{"formula": "CoSnNbO6", "sg": "Pnc2", "xc": "r²SCAN+U+rVV10", "ΔHf [eV per atom]": -2.1}
{"formula": "NiIr2O5", "sg": "Cc", "xc": "r²SCAN+U", "ΔHf [eV per atom]": -1.0}
{"formula": "orthorhombic Pd2S", "sg": "Pmma", "xc": "r²SCAN+rVV10", "ΔHf [eV per atom]": -0.3}
{"formula": "orthorhombic SrLa2CoO6", "sg": "Cmc21", "xc": "r²SCAN+U", "ΔHf [eV per atom]": -2.8}